Calculated properties

| crystal | space group | functional | result |
|---|---|---|---|
| monoclinic AlB₁₅Se₁₆ | Cm | r2SCAN+D4 | crystal density 4.48 g/cm^3; decomposition energy (negative if stable) 69 meV per atom |
| Sc6As5Te | C2/m | r2SCAN+rVV10 | crystal density 5.07 g/cm^3; decomposition energy (negative if stable) 14 meV per atom; cohesive energy 5.18 eV per atom; DOS at EF 0.20 per eV per atom |
| TmPtGa | Pnma | DFT (r2SCAN) | crystal density 12.81 g/cm^3; decomposition energy (negative if stable) -70 meV per atom; DOS at EF 0.45 per eV per atom |
| MgZnGeS4 | I-4 | DFT (r2SCAN) | crystal density 3.16 g/cm^3; decomposition energy (negative if stable) 60 meV per atom; cohesive energy 3.57 eV per atom |
| rhombohedral ordered Hf₀.₅Zr₁.₅N | R3̄m | r2SCAN+rVV10 | crystal density 8.35 g/cm^3; decomposition energy (negative if stable) 95 meV per atom; cohesive energy 7.04 eV per atom; DOS at EF 0.73 per eV per atom |
| cubic Hf₇WO₁₆ | Fm3̄m | DFT (r2SCAN) | crystal density 10.93 g/cm^3; decomposition energy (negative if stable) 117 meV per atom; cohesive energy 7.55 eV per atom |
| tetragonal Ag₂CdSiTe₄ | I4̄2m | r2SCAN+rVV10 | crystal density 5.81 g/cm^3; decomposition energy (negative if stable) 13 meV per atom; cohesive energy 2.99 eV per atom |
| orthorhombic TiNb₃C₄ | Cmmm | DFT (r2SCAN) | crystal density 7.08 g/cm^3; decomposition energy (negative if stable) 1 meV per atom; cohesive energy 7.55 eV per atom; DOS at EF 0.36 per eV per atom |